Within DFT (r2SCAN), Pd4Ag3Zn [I4/mmm] is found to have a modulus of rigidity (G) of 36.9 GPa, a Young's modulus (Y) of 102 GPa, a Poisson's ratio of 0.38, a mass density of 10.8 g cm⁻³, a bulk modulus of elasticity of 141 GPa and an AU of 5.9.
Within DFT (r2SCAN), Hf2ON2 [P21/m] is found to have an electron DOS effective mass of 1.1 m0, a conduction band effective density of states Nc at 300 K of 3.1e+19 per cm³, a spacing of the two lowest CBs of 0.44 eV, a hole mass of 0.43 m0, a density of states effective mass of holes of 1.4 m0 and a Nv at 300 K of 4e+19 per cm³.